Computed values

Within r2SCAN with HSE06 band edges, manganese replacing barium in rhombohedral barium metatitanate (Δμi = 0 for all elements, relative to the elemental phases) (remark: not checked against measurements) is found to have a ΔHf (EF = E_VBM + Eg/2) of 3.61 eV and a lowest-formation-energy charge state at midgap of 1 e.
Chlorine replacing selenium in MgZnSe2 (P-4m2, no. 115) (ordered compound, μi set to the pure elements) was studied in hybrid DFT (HSE06) (remark: not checked against measurements), where its ΔHf (EF = E_VBM + Eg/2) equals -0.41 eV, its lowest-formation-energy charge state at midgap equals 1 e and its E_form at the VBM (q = +1) equals -1.88 eV.
Within hybrid DFT (HSE06), phosphorus replacing tellurium in BiSbTe3 (P2/m, no. 10) (ordered alloy, site 2n, 1 × Sb + 2 × Bi at ⟨d⟩ = 3.04 Å, μi = μi(elemental) for every species) (remark: an unsure finite-size correction; not checked against measurements) is found to have a ΔHf (EF = E_VBM + Eg/2) of 0.89 eV, a lowest-formation-energy charge state at midgap of -1 e and an E_form at the VBM (q = -1) of 1.21 eV.
Fe on Al's site in luzonite Ga3AlAs4 (P-43m) (an ordered alloy, with the pure elements as reservoirs) was studied in rev-vdW-DF2 with HSE06 band edges (remark: not checked against measurements), where its ΔHf (EF = E_VBM + Eg/2) equals 2.15 eV and its lowest-formation-energy charge state at midgap equals -1 e.